First-principles data

Crystal	Case	Functional	Remark	Result
NH2(ads) layer on Mo2N(001) (β phase, Mo/N-term.)	1.08 nm² cell	optB88-vdW//rev-vdW-DF2	not checked against measurements	mean formation energy per adsorbate at 10.2 per nm², against NH3(g) and H2(g) -0.86 eV; mean formation energy per adsorbate at 11.1 per nm², against NH3(g) and H2(g) -0.78 eV; mean formation energy per adsorbate at 12.0 per nm², against NH3(g) and H2(g) -0.65 eV
P at the Σ5 (210)[001] symmetric tilt grain boundary in fcc Rh	one solute atom per 0.81 nm²	DFT-PBEsol	only its sign in r2SCAN was checked against measurements	Rice-Wang change in work of separation per solute atom, solute at its most stable site on either fracture surface (negative if embrittling) -0.72 eV